Computed values

Crystal & Case & Theory & Remark & Result \\
\hline
amorphous In-Ga-Zn oxide (In:Ga:Zn = 2:3:1) & In atom (bonded to 5 O at 2.05 to 2.11 Å), defect-free, quenched sample 6 & r²SCAN with semicore states & such values missed their lab check, which had only other elements; a learned potential made the glass & ¹¹⁵In NQCC (C_Q) 225 MHz \\
amorphous In-Ga mixed oxide with a molar In-to-Ga ratio of 1:2 & In atom (bonded to 6 O; to 5 O without the defect; 3.89 Å from the defect) at an O vacancy (charge +2; the missing O was bonded to 3 In and 1 Ga; nearest metals In at 2.3 Å, In at 2.3 Å, Ga at 2.5 Å, In at 2.9 Å and Ga at 3.6 Å) & r2SCAN & such values missed their lab check, which had only other elements; a learned potential made the glass; includes a lasting rearrangement of the glass & ¹¹⁵In NQCC (C_Q) 219 MHz; electric field gradient asymmetry parameter 0.29 \\
amorphous 2:1:1 indium-gallium-zinc oxide & In atom (bonded to 6 O at 2.09 to 2.39 Å), pristine structure from quench run 8 & r²SCAN with semicore states & such values missed their lab check, which had only other elements; a learned potential made the glass & ¹¹⁵In NQCC (C_Q) -237 MHz \\
amorphous 3:2:1 indium-gallium-zinc oxide & In atom (with a share of the trapped electrons; neighbours O at 2.12, 2.18, 2.20 and 2.32 Å; nearest metal Ga at 2.68 Å; 2.12 Å from the defect) at an O vacancy (charge 0; the missing O was bonded to 2 In, 1 Ga and 1 Zn; nearest metals Ga at 1.5 Å, In at 2.1 Å, In at 2.6 Å, Zn at 2.9 Å and Zn at 3.0 Å) & r2SCAN & such values missed their lab check, which had only other elements; a learned potential made the glass & ¹¹⁵In NQCC (C_Q) -215 MHz; electric field gradient asymmetry parameter 0.71 \\
amorphous In-Ga mixed oxide with a molar In-to-Ga ratio of 1:1 & In atom (bonded to 5 O; to 4 O without the defect; 3.41 Å from the defect) at an O vacancy (charge +2; the missing O was bonded to 1 In and 2 Ga; nearest metals In at 2.2 Å, Ga at 2.4 Å, Ga at 2.8 Å, In at 2.9 Å and In at 3.4 Å) & r2SCAN & such values missed their lab check, which had only other elements; a learned potential made the glass; includes a lasting rearrangement of the glass & ¹¹⁵In NQCC (C_Q) 285 MHz; electric field gradient asymmetry parameter 0.62 \\
amorphous 1:2:1 indium-gallium-zinc oxide & In atom (bonded to 5 O; 2.86 Å from the defect) at interstitial H (charge +1; as a hydroxyl; nearest metals Zn at 2.2 Å, Zn at 2.6 Å, Ga at 2.7 Å, Ga at 2.8 Å and In at 2.9 Å) & r2SCAN & such values missed their lab check, which had only other elements; a learned potential made the glass; the sign means little, as η is near 1 & ¹¹⁵In NQCC (C_Q) 307 MHz; electric field gradient asymmetry parameter 0.97 \\
amorphous In-Ga oxide (In:Ga = 3:1) & In atom (bonded to 5 O; to 6 O without the defect; 2.20 Å from the defect) at an O vacancy (charge 0; the missing O was bonded to 4 In; nearest metals In at 1.5 Å, In at 2.2 Å, In at 2.2 Å, In at 2.5 Å and In at 3.7 Å) & HSE06 on r²SCAN geometries & such values missed their lab check, which had only other elements; a learned potential made the glass & ¹¹⁵In NQCC (C_Q) -150 MHz \\
amorphous In-Zn mixed oxide with a molar In-to-Zn ratio of 1:2 & In atom (bonded to 6 O at 2.08 to 2.61 Å), pristine structure from quench run 3 & LAK on r²SCAN geometries & such values missed their lab check, which had only other elements; a learned potential made the glass; the sign means little, as η is near 1 & ¹¹⁵In NQCC (C_Q) 133 MHz \\
amorphous 2:1:2 indium-gallium-zinc oxide & In atom (with a share of the trapped electrons; neighbours O at 2.14, 2.15 and 2.35 Å; nearest metal Zn at 2.71 Å; 3.26 Å from the defect) at interstitial H (charge -1; as a hydroxyl; nearest metals Ga at 2.3 Å, Zn at 2.4 Å, In at 2.9 Å, Zn at 3.1 Å and In at 3.3 Å) & LAK on r²SCAN geometries & such values missed their lab check, which had only other elements; a learned potential made the glass; the structure isn't a minimum in HSE06; metals trap two of the electrons, and in HSE06 such forms are almost never as stable as charge +1; includes a lasting rearrangement of the glass & ¹¹⁵In NQCC (C_Q) -432 MHz; electric field gradient asymmetry parameter 0.29 \\
amorphous In-Ga mixed oxide with a molar In-to-Ga ratio of 2:1 & In atom (with a share of the trapped electrons; neighbours O at 2.11, 2.16, 2.31 and 2.48 Å; nearest metal Ga at 2.65 Å; 1.61 Å from the defect) at an O vacancy holding one H (charge -1; as H on metal; the missing O was bonded to 2 In and 1 Ga; nearest metals In at 1.6 Å, Ga at 1.8 Å, In at 2.2 Å, In at 3.5 Å and In at 3.5 Å) & r2SCAN & such values missed their lab check, which had only other elements; a learned potential made the glass; it may ionize in a larger cell; metals trap two of the electrons, and in HSE06 such forms are almost never as stable as charge +1 & ¹¹⁵In NQCC (C_Q) 412 MHz; electric field gradient asymmetry parameter 0.67 \\
amorphous 3:1:1 indium-gallium-zinc oxide & In atom (bonded to 5 O; 3.37 Å from the defect) at an O vacancy (charge +2; the missing O was bonded to 2 In and 1 Ga; nearest metals Ga at 1.7 Å, In at 2.1 Å, In at 2.3 Å, In at 3.2 Å and Ga at 3.3 Å) & r2SCAN & such values missed their lab check, which had only other elements; a learned potential made the glass & ¹¹⁵In NQCC (C_Q) -183 MHz; electric field gradient asymmetry parameter 0.52 \\
amorphous InGaZnO4 (cooled at 270 K/ps) & In atom (bonded to 5 O; 3.80 Å from the defect) at interstitial H (charge +1; as a hydroxyl; nearest metals Zn at 2.3 Å, Zn at 2.6 Å, In at 2.7 Å, Ga at 2.7 Å and Zn at 2.7 Å) & HSE06 on r²SCAN geometries & such values missed their lab check, which had only other elements; a learned potential made the glass & ¹¹⁵In NQCC (C_Q) 181 MHz \\
amorphous In-Zn mixed oxide with a molar In-to-Zn ratio of 5:1 & In atom (bonded to 6 O; 3.11 Å from the defect) at interstitial H (charge +1; as a hydroxyl; nearest metals In at 2.4 Å, In at 2.6 Å, Zn at 2.8 Å, In at 2.8 Å and In at 2.8 Å) & r2SCAN & such values missed their lab check, which had only other elements; a learned potential made the glass & ¹¹⁵In NQCC (C_Q) -180 MHz; electric field gradient asymmetry parameter 0.45 \\
amorphous 3:1:2 indium-gallium-zinc oxide & In atom (bonded to 7 O; to 5 O without the defect; 2.85 Å from the defect) at interstitial H (charge +1; as a hydroxyl; nearest metals Zn at 2.5 Å, In at 2.5 Å, In at 2.8 Å, In at 2.9 Å and Ga at 2.9 Å) & r2SCAN & such values missed their lab check, which had only other elements; a learned potential made the glass & ¹¹⁵In NQCC (C_Q) -464 MHz; electric field gradient asymmetry parameter 0.29 \\
amorphous In-Zn oxide (In:Zn = 2:1) & In atom (bonded to 6 O at 2.06 to 2.53 Å), defect-free, quenched sample 7 & r²SCAN with semicore states & such values missed their lab check, which had only other elements; a learned potential made the glass & ¹¹⁵In NQCC (C_Q) -289 MHz \\
amorphous 5:1:3 indium-gallium-zinc oxide & In atom (bonded to 5 O; to 6 O without the defect; 1.85 Å from the defect) at an O vacancy (charge 0; the missing O was bonded to 4 In; nearest metals In at 1.8 Å, In at 1.9 Å, In at 1.9 Å, In at 3.6 Å and In at 3.7 Å) & HSE06 on r²SCAN geometries & such values missed their lab check, which had only other elements; a learned potential made the glass & ¹¹⁵In NQCC (C_Q) -249 MHz \\